DFT results

* ZnO(0001) (wurtzite, hydroxylated, 5.6 bridging OH/nm²), I atom (bonded to Si) of intact adsorbed SiH2I2, coverage 0.92 per nm²: PBEsol ΔSCF on r²SCAN+rVV10 geometries (remark: not checked against measurements; the slab has an unscreened polarization field; at best metastable, as a reacted form is lower; a bond of the surface opens) I 3d5/2 XPS chemical shift referenced to the I atom bonded to Si in the free SiH2I2 molecule -3.31 eV